Q: What does AM05 give for Cd6SnO8 (space group Fm-3m)?
A: The energy of formation is -1.2 eV/atom.